Task: estimate the r2SCAN+rVV10 on rescaled r2SCAN geometries result for one Cl atom captured by the Ti monovacancy in TiAl (titanium aluminide) in P4/mmm (remark: not checked against measurements; run without spin, though r2SCAN would give the crystal moments).
Answer: log10 of the vacancies per host atom needed to trap half of the Cl (100 °C) -37.1, log10 of the vacancies per host atom needed to trap half of the Cl (400 °C) -21.2 and log10 of the vacancies per host atom needed to trap half of the Cl (800 °C) -13.9

Task: estimate the RPBE on rescaled r2SCAN geometries result for one Cl atom captured by the Ni monovacancy in Ni3Si (trinickel silicide) in Pm-3m (remark: not checked against measurements; the small cell strains the interstitial, raising its energy).
Answer: log10 of the vacancies per host atom needed to trap half of the Cl (100 °C) -49.5, log10 of the vacancies per host atom needed to trap half of the Cl (400 °C) -27.2 and log10 of the vacancies per host atom needed to trap half of the Cl (800 °C) -16.8

Q: What does PBEsol on rescaled r2SCAN geometries give for one Cl atom captured by the W monovacancy in WSi2 (tungsten disilicide) in I4/mmm (remark: not checked against measurements)?
A: The log10 of the vacancies per host atom needed to trap half of the Cl (100 °C) is -78.2, the log10 of the vacancies per host atom needed to trap half of the Cl (400 °C) is -43.6 and the log10 of the vacancies per host atom needed to trap half of the Cl (800 °C) is -27.5.

Q: What does PBEsol on rescaled r2SCAN geometries give for Cl bound to a monovacancy in Nb (niobium) in Im-3m (remark: not checked against measurements)?
A: The log10 of the vacancies per host atom needed to trap half of the Cl (100 °C) is -39.6, the log10 of the vacancies per host atom needed to trap half of the Cl (400 °C) is -22.4 and the log10 of the vacancies per host atom needed to trap half of the Cl (800 °C) is -14.5.

Q: What does r2SCAN meta-GGA give for Cl trapped at a vacancy of Nb in NbB2 in P6/mmm (remark: not checked against measurements; the real crystal is probably full of vacancies, unlike this ideal one; the small cell strains the interstitial, raising its energy)?
A: The log10 of the vacancies per host atom needed to trap half of the Cl (100 °C) is -69.5, the log10 of the vacancies per host atom needed to trap half of the Cl (400 °C) is -39.1 and the log10 of the vacancies per host atom needed to trap half of the Cl (800 °C) is -25.0.

Task: estimate the PBEsol on rescaled r2SCAN geometries result for one Cl atom captured by the N monovacancy in Ti2AlN in P63/mmc (remark: not checked against measurements).
Answer: log10 of the vacancies per host atom needed to trap half of the Cl (100 °C) -34.4, log10 of the vacancies per host atom needed to trap half of the Cl (400 °C) -19.2 and log10 of the vacancies per host atom needed to trap half of the Cl (800 °C) -12.1